Calculated properties

## UFeSi [Pnma]
r2SCAN results
density of states within about 0.4 eV of the Fermi level: 1.432 states/eV per atom